First-principles data

[RPBE] Ba3CoN3 [P63/m], (0001) surface (remark: relaxed again to an a axis 6% longer than its try's): energy of hydrogen adsorption with the revised Perdew–Burke–Ernzerhof (RPBE) functional = -0.55 eV
[DFT-r2SCAN] Ag2 O9 Ti4 [C2/m, No. 12] (remark: without LO-TO splitting): highest optical phonon frequency at Γ = 953 cm⁻¹
[DFT-r2SCAN] Ge1 N1 Zr2 [P63/mmc, No. 194], Ni as a dilute alloying solute: ΔH_sol(Ni) = 0.51 eV, Ni dissolution enthalpy under solute-saturated conditions = 1.32 eV, misfit volume of Ni = -1.1 Å3
[DFT-r2SCAN] Cd7 Cs8 F48 In8 W1 [Cm, No. 8]: mass density = 4.94 g/cm^3, formation energy ΔEcp relative to the most competing phases = 40 meV per atom, cohesive energy (E_coh) = 3.89 eV/atom, electronic density of states at the Fermi level N(EF) = 0.05 per eV per atom
[DD-RSH-CAM with spin-orbit coupling] spinel zinc indate [Fd-3m, No. 227]: calculated DD-RSH-CAM direct–fundamental gap difference Eg,dir − Eg = 0.02 eV
[DFT-r2SCAN] As2 Mg2 Zn1 [P3m1, No. 156]: formation energy = -0.61 eV/atom
[r²SCAN+U] Ni1 O7 P2 Zn1 [P21/c, No. 14]: G-modulus = 62 GPa, E = 160 GPa
[DFT-r2SCAN] Ag5 Tl1 Y6 [Cmmm, No. 65], (1 3 2) slab: WF = 3.46 eV